orthorhombic Nb5VIrAu in Pmm2 | LDA (remark: doubtful: it includes the strain energy of another functional's geometry) | energy of mixing from V6IrAu and Nb6IrAu in the Pm-3 structure 32.25 meV/atom